First-principles data

- TaCo4Cu (space group F-43m): r²SCAN volume scaling exponent of the magnetic moment 1.36, B 203 GPa
- orthorhombic BaLa3Te4 (space group Cmmm): r2SCAN+rVV10 average Bader volume per Ba atom 27.6 Å3, average Bader volume per La atom 25.4 Å3, average Bader volume per Te atom 45.2 Å3
- trigonal Cs3AtCl2 (space group P-3m1): r2SCAN+rVV10 electron DOS effective mass 0.37 mₑ, N_C (300 K) 5.6e+18 cm^-3, energy offset of the second conduction band from the first 1.26 eV, valence-band hole effective mass 3.9 mₑ, hole density-of-states effective mass 6.5 mₑ, N_V (300 K) 4.2e+20 cm^-3
- tetragonal Ba2CaCu2ZnO6 (space group P4/mmm): r²SCAN in-plane electron effective mass m*_ab 0.61 mₑ
- LaIr3P (space group I4mm): r²SCAN average Bader charge of La 1.62 e, average Bader charge of Ir -0.55 e, average Bader charge of P 0.02 e
- monoclinic CaAl2Si6O16·5H2O (space group P21): r²SCAN electron occupation of the 2p subshell per oxygen atom 5.2, centre of gravity of the occupied O 2p states with respect to the top of the valence band -2.56 eV
- BiMg2O4 (space group Fd-3m): HSE maximum absolute local magnetic moment on O (atomic-sphere integration) 0.18 μB
- monoclinic CsInSb (space group C2/m): r2SCAN+rVV10 energy separation between the two highest valence bands 0.50 eV
- rhombohedral AgReBr6 (space group R-3): r2SCAN+rVV10 Fermi-level DOS including spin-orbit effects 0.34 per eV per atom
- monoclinic LiBa2ReN4 (space group P21/m): r²SCAN m_e* 0.72 mₑ
- hexagonal Y3RuGa3Si2 (space group P-62m): r²SCAN average Bader volume per Y atom 15.4 Å3, average Bader volume per Ru atom 22.4 Å3, average Bader volume per Ga atom 17.8 Å3, average Bader volume per Si atom 25.6 Å3
- tetragonal Nb5Pd4Au (space group P4/mmm): r²SCAN ρλ figure of merit along the worst transport axis 12.7 ×10⁻¹⁶ Ω m²
- YbC2 (space group I4/mmm): r²SCAN average Bader charge of Yb 1.73 e, average Bader charge of C -0.86 e
- CsCuF6 (space group R-3m): r2SCAN+SOC hole-band spin splitting 0.00 meV, linear spin-splitting coefficient for holes 0.00 eV Å, spin-orbit-induced spin splitting in the conduction band 0.00 meV, spin-splitting parameter α of the conduction band 0.00 eV Å
- Y4Mg5Ni2 (space group P2/m): r²SCAN Y 4d partial density of states at the Fermi level per eV per Y atom 1.08, Ni 3d partial density of states at the Fermi level per eV per Ni atom 0.26
- orthorhombic In5Sn7 (space group Pmm2): r²SCAN average Bader charge of In 0.08 e, average Bader charge of Sn -0.06 e
- cubic Mg2IrPd (space group Fm-3m): r²SCAN theoretical E_g^SOC 0.00 eV
- monoclinic Na2Ho2B2TeO10 (space group P21/c): r²SCAN elastic modulus c11 174 GPa, elastic modulus c12 87.4 GPa, elastic modulus c13 65.2 GPa, elastic modulus c22 197 GPa, elastic modulus c23 67.9 GPa, elastic modulus c33 206 GPa
- tetragonal HfPd5Sb (space group P4/mmm): r²SCAN theoretical E_g^SOC 0.00 eV
- tetragonal FeON (space group I4/mmm): r²SCAN average Bader volume per Fe atom 8.2 Å3, average Bader volume per O atom 11.3 Å3, average Bader volume per N atom 12.1 Å3
- O (space group Fmmm): HSE maximum absolute local magnetic moment on O (atomic-sphere integration) 0.55 μB
- orthorhombic Fe2CoB2 (space group Immm): r²SCAN magnetization M 1.09 μB/atom
- tetragonal LiCoGa5 (space group P4/mmm): r²SCAN ΔH_f -0.20 eV per atom
- tetragonal Fr3Mg2H7 (space group I4/mmm): r2SCAN+SOC bandgap (r2SCAN, SOC included) 3.20 eV